Within r2SCAN+D3(BJ), Se incorporated on the B sublattice in chalcopyrite CuBS2 (1 of 10 replaced) is found to have a substitution energy of 3.95 eV.